{"formula": "MgSbO(BO3)", "sg": "Pnma", "xc": "HSE06 hybrid DFT", "low-frequency dielectric constant": 8}